According to transition-state theory on optB88-vdW//r²SCAN+rVV10 (no better than guessing on published processes), the initial uptake of trimethylgallium after the inhibitor aniline (100 Pa; a layer with a one-molecule gap in each cell wherever it stays) on clean molybdenum (110) versus OH-terminated amorphous SiO<sub>2</sub> (4.1 OH/nm²) (precursor pressure of 10 Pa) (remark: r2SCAN+rVV10 missed its lab check on sticking probabilities; first steps on ideal surfaces, not a film's selectivity; one patch of a glass that a learned potential made; the slab has a lower form; this approach missed its lab check on selectivity; uptake on Mo(110) may be too high) has an orders of magnitude by which uptake on Mo(110) is faster than on SiO<sub>2</sub> at 150 °C of 0.1 and an orders of magnitude by which uptake on Mo(110) is faster than on SiO<sub>2</sub> at 250 °C of 0.7.